Computed values

compound & space group & case & theory & result \\
\hline
ZnRh$_2$Se$_4$ & #227 & - & r2SCAN & formation energy from the elements -0.60 eV/atom \\
La3YCr4O16 & P-4m2 & - & r2SCAN+U & cell volume per atom 14.5 Å³/atom \\
Pt5Hf4SnS20 & C2/m & - & r2SCAN+rVV10 & cell volume per atom 20.9 Å³/atom \\
Li$_2$Ti$_2$NiPdIn$_2$ & #115 & temperature: 600, bands: hse06, carriers: holes, doping: 19 & AMSET without the carriers' screening of phonons (r2SCAN's bands fitted to HSE06's, with spin-orbit coupling) & AMSET hole drift mobility at T = 600 K 27 cm²/(V s); AMSET-calculated p-type mobility at 600 K along the axis with the second-highest mobility 28 cm²/(V s); POP share of the total hole scattering rate at 600 K (pure crystal) 89 %; Fröhlich scattering rate for holes in the pristine material at 600 K 53.3 per ps; μ$_h$ (p = 10¹⁹ cm⁻³, 600 K, AMSET) 24 cm²/(V s); σ (p = 10¹⁹ cm⁻³, 600 K, AMSET) 39 S/cm \\